## In6TeO12 (R-3)
AMSET without the carriers' screening of phonons (r²SCAN's bands fitted to HSE06's, with spin-orbit coupling) results
μn at 900 K from AMSET: 21 cm2/V·s
AMSET power factor at 900 K and optimal electron doping: 2.5 μW/(cm K²)
AMSET thermopower at n = 10¹⁹ cm⁻³ and T = 900 K: -243 uV/K
maximum n-type thermoelectric figure of merit at 900 K for an assumed κL: 0.18
AMSET electron mobility along the second-best axis at 900 K: 21 cm2/V·s
inverse electron lifetime due to polar phonons in the impurity-free crystal at 900 K: 335.2 per ps

## Ba3W2O9 (R-3c)
AMSET without the carriers' screening of phonons (r²SCAN's bands fitted to HSE06's, with spin-orbit coupling) results
μn at 900 K from AMSET: 0.0 cm2/V·s
AMSET power factor at 900 K and optimal electron doping: 0.5 μW/(cm K²)
AMSET thermopower at n = 10¹⁹ cm⁻³ and T = 900 K: -598 uV/K
maximum n-type thermoelectric figure of merit at 900 K for an assumed κL: 0.05
AMSET electron mobility along the second-best axis at 900 K: 0.0 cm2/V·s
inverse electron lifetime due to polar phonons in the impurity-free crystal at 900 K: 1644.3 per ps

## Bi3Mo2AsO12 (P1)
AMSET without the carriers' screening of phonons (r²SCAN's bands fitted to HSE06's, with spin-orbit coupling) results
μn at 900 K from AMSET: 1 cm2/V·s
AMSET power factor at 900 K and optimal electron doping: 1.7 μW/(cm K²)
AMSET thermopower at n = 10¹⁹ cm⁻³ and T = 900 K: -529 uV/K
maximum n-type thermoelectric figure of merit at 900 K for an assumed κL: 0.14
AMSET electron mobility along the second-best axis at 900 K: 0.0 cm2/V·s
inverse electron lifetime due to polar phonons in the impurity-free crystal at 900 K: 1265.5 per ps

## Ba2ZnSi2O7 (C2/c)
AMSET without the carriers' screening of phonons (r²SCAN's bands fitted to HSE06's, with spin-orbit coupling) results
μn at 900 K from AMSET: 5 cm2/V·s
AMSET power factor at 900 K and optimal electron doping: 1.7 μW/(cm K²)
AMSET thermopower at n = 10¹⁹ cm⁻³ and T = 900 K: -324 uV/K
maximum n-type thermoelectric figure of merit at 900 K for an assumed κL: 0.13
AMSET electron mobility along the second-best axis at 900 K: 5 cm2/V·s
inverse electron lifetime due to polar phonons in the impurity-free crystal at 900 K: 725.6 per ps

## YSc3S6 (P2_1/m)
AMSET without the carriers' screening of phonons (r²SCAN's bands fitted to HSE06's, with spin-orbit coupling) results
μn at 900 K from AMSET: 6 cm2/V·s
AMSET power factor at 900 K and optimal electron doping: 4.2 μW/(cm K²)
AMSET thermopower at n = 10¹⁹ cm⁻³ and T = 900 K: -398 uV/K
maximum n-type thermoelectric figure of merit at 900 K for an assumed κL: 0.31
AMSET electron mobility along the second-best axis at 900 K: 4 cm2/V·s
inverse electron lifetime due to polar phonons in the impurity-free crystal at 900 K: 331.0 per ps

## ordered ZnSe0.25S0.75 (R3m)
AMSET without the carriers' screening of phonons (r²SCAN's bands fitted to HSE06's, with spin-orbit coupling) results
μn at 900 K from AMSET: 52 cm2/V·s
AMSET power factor at 900 K and optimal electron doping: 4.7 μW/(cm K²)
AMSET thermopower at n = 10¹⁹ cm⁻³ and T = 900 K: -234 uV/K
maximum n-type thermoelectric figure of merit at 900 K for an assumed κL: 0.33
AMSET electron mobility along the second-best axis at 900 K: 53 cm2/V·s
inverse electron lifetime due to polar phonons in the impurity-free crystal at 900 K: 147.3 per ps

## ordered Mg0.125Cd0.875O (P3m1)
AMSET without the carriers' screening of phonons (r²SCAN's bands fitted to HSE06's, with spin-orbit coupling) results
μn at 900 K from AMSET: 36 cm2/V·s
AMSET power factor at 900 K and optimal electron doping: 4.1 μW/(cm K²)
AMSET thermopower at n = 10¹⁹ cm⁻³ and T = 900 K: -246 uV/K
maximum n-type thermoelectric figure of merit at 900 K for an assumed κL: 0.29
AMSET electron mobility along the second-best axis at 900 K: 37 cm2/V·s
inverse electron lifetime due to polar phonons in the impurity-free crystal at 900 K: 170.1 per ps

## Tl2HgSnTe4 (I-42m)
AMSET without the carriers' screening of phonons (r²SCAN's bands fitted to HSE06's, with spin-orbit coupling) results
μn at 900 K from AMSET: 48 cm2/V·s
AMSET power factor at 900 K and optimal electron doping: 15.5 μW/(cm K²)
AMSET thermopower at n = 10¹⁹ cm⁻³ and T = 900 K: -303 uV/K
maximum n-type thermoelectric figure of merit at 900 K for an assumed κL: 0.85
AMSET electron mobility along the second-best axis at 900 K: 40 cm2/V·s
inverse electron lifetime due to polar phonons in the impurity-free crystal at 900 K: 157.9 per ps

## CaBi2Se4 (R-3m), temperature: 900, carriers: electrons, doping: 19
AMSET, without screening, in r²SCAN with spin-orbit coupling results
μn at 900 K from AMSET: 16 cm2/V·s
AMSET thermopower at n = 10¹⁹ cm⁻³ and T = 900 K: -247 uV/K
AMSET power factor at 900 K and optimal electron doping: 2.4 μW/(cm K²)

## SrLaO2Br (Cmcm)
AMSET without the carriers' screening of phonons (r²SCAN's bands fitted to HSE06's, with spin-orbit coupling) results
μn at 900 K from AMSET: 3 cm2/V·s
AMSET power factor at 900 K and optimal electron doping: 2.0 μW/(cm K²)
AMSET thermopower at n = 10¹⁹ cm⁻³ and T = 900 K: -396 uV/K
maximum n-type thermoelectric figure of merit at 900 K for an assumed κL: 0.16
AMSET electron mobility along the second-best axis at 900 K: 4 cm2/V·s
inverse electron lifetime due to polar phonons in the impurity-free crystal at 900 K: 1206.2 per ps

## LuAsO4 (lutetium orthoarsenate) (I4_1/amd)
AMSET without the carriers' screening of phonons (r²SCAN's bands fitted to HSE06's, with spin-orbit coupling) results
μn at 900 K from AMSET: 7 cm2/V·s
AMSET power factor at 900 K and optimal electron doping: 2.1 μW/(cm K²)
AMSET thermopower at n = 10¹⁹ cm⁻³ and T = 900 K: -316 uV/K
maximum n-type thermoelectric figure of merit at 900 K for an assumed κL: 0.16
AMSET electron mobility along the second-best axis at 900 K: 7 cm2/V·s
inverse electron lifetime due to polar phonons in the impurity-free crystal at 900 K: 523.3 per ps

## Zn2TaN3 (Cmc21), temperature: 900, carriers: electrons, doping: 19
AMSET, without screening, in r²SCAN with spin-orbit coupling results
μn at 900 K from AMSET: 6 cm2/V·s
AMSET thermopower at n = 10¹⁹ cm⁻³ and T = 900 K: -427 uV/K
AMSET power factor at 900 K and optimal electron doping: 7.2 μW/(cm K²)

## Sr3Al2O6 (I4/mmm)
AMSET without the carriers' screening of phonons (r²SCAN's bands fitted to HSE06's, with spin-orbit coupling) results
μn at 900 K from AMSET: 3 cm2/V·s
AMSET power factor at 900 K and optimal electron doping: 2.5 μW/(cm K²)
AMSET thermopower at n = 10¹⁹ cm⁻³ and T = 900 K: -399 uV/K
maximum n-type thermoelectric figure of merit at 900 K for an assumed κL: 0.18
AMSET electron mobility along the second-best axis at 900 K: 4 cm2/V·s
inverse electron lifetime due to polar phonons in the impurity-free crystal at 900 K: 770.3 per ps

## CsBe4P3 (P4/mmm)
AMSET without the carriers' screening of phonons (r²SCAN's bands fitted to HSE06's, with spin-orbit coupling) results
μn at 900 K from AMSET: 17 cm2/V·s
AMSET power factor at 900 K and optimal electron doping: 16.4 μW/(cm K²)
AMSET thermopower at n = 10¹⁹ cm⁻³ and T = 900 K: -401 uV/K
maximum n-type thermoelectric figure of merit at 900 K for an assumed κL: 0.75
AMSET electron mobility along the second-best axis at 900 K: 22 cm2/V·s
inverse electron lifetime due to polar phonons in the impurity-free crystal at 900 K: 239.5 per ps